First-principles data

r2SCAN+rVV10 predicts that non-crystalline HfSiOxNy (Hf:Si = 80:20, O:N = 52:48) (remark: a learned potential made the glass) has a high-frequency relative permittivity (ε∞) of 5.45 and a relative permittivity εr (static) of 22.2.
r2SCAN+rVV10 predicts that amorphous Hf85La15 oxide (remark: a learned potential made the glass) has a high-frequency relative permittivity (ε∞) of 4.32 and a relative permittivity εr (static) of 20.6.
r2SCAN+rVV10 gives non-crystalline Al0.78Zr0.22O1.61 (remark: a learned potential made the glass) a high-frequency relative permittivity (ε∞) of 3.29 and a relative permittivity εr (static) of 12.9.
r2SCAN+rVV10 gives amorphous Hf59Si30Zr11 oxide (remark: a learned potential made the glass) a high-frequency relative permittivity (ε∞) of 3.69 and a relative permittivity εr (static) of 13.8.
r2SCAN+rVV10 gives non-crystalline Zr0.76Ba0.17Ti0.07O1.83 (remark: a learned potential made the glass) a high-frequency relative permittivity (ε∞) of 4.40 and a relative permittivity εr (static) of 22.6.
r2SCAN+rVV10 predicts that non-crystalline Ge16S23Sb21Se40 (remark: a learned potential made the glass) has a high-frequency relative permittivity (ε∞) of 7.13 and a relative permittivity εr (static) of 13.8.
r2SCAN+rVV10 gives non-crystalline Ta0.7Hf0.17Ti0.13O2.35 (remark: a learned potential made the glass) a high-frequency relative permittivity (ε∞) of 4.30 and a relative permittivity εr (static) of 19.3.
r2SCAN+rVV10 predicts that non-crystalline Hf0.75Nb0.25O2.125 (remark: a learned potential made the glass) has a high-frequency relative permittivity (ε∞) of 4.59 and a relative permittivity εr (static) of 20.8.
r2SCAN+rVV10 predicts that non-crystalline Zn0.35In0.33Ga0.32O1.32 (remark: a learned potential made the glass) has a high-frequency relative permittivity (ε∞) of 4.11 and a relative permittivity εr (static) of 14.1.
r2SCAN+rVV10 predicts that non-crystalline Hf0.79La0.21O1.895 (remark: a learned potential made the glass) has a high-frequency relative permittivity (ε∞) of 4.29 and a relative permittivity εr (static) of 20.4.
r2SCAN+rVV10 predicts that non-crystalline Si–C–H (36 at.% Si, 29 at.% C and 35 at.% H, ρ = 2.078 g/cm³) (remark: a learned potential made the glass) has a high-frequency relative permittivity (ε∞) of 5.01 and a relative permittivity εr (static) of 7.45.
r2SCAN+rVV10 gives non-crystalline Hf0.63Ti0.27Ta0.1O2.05 (remark: a learned potential made the glass) a high-frequency relative permittivity (ε∞) of 4.71 and a relative permittivity εr (static) of 21.1.
r2SCAN+rVV10 gives non-crystalline Sn0.64Zn0.36O1.64 (remark: a learned potential made the glass) a high-frequency relative permittivity (ε∞) of 4.29 and a relative permittivity εr (static) of 15.0.
r2SCAN+rVV10 predicts that amorphous Pb38Nb32Bi30 oxide (remark: a learned potential made the glass) has a high-frequency relative permittivity (ε∞) of 4.79 and a relative permittivity εr (static) of 27.9.
r2SCAN+rVV10 predicts that non-crystalline Hf0.5Si0.29La0.21O1.895 (remark: a learned potential made the glass) has a high-frequency relative permittivity (ε∞) of 3.65 and a relative permittivity εr (static) of 15.8.
r2SCAN+rVV10 predicts that amorphous In73Sn27 oxide (remark: a learned potential made the glass) has a high-frequency relative permittivity (ε∞) of 4.45 and a relative permittivity εr (static) of 16.7.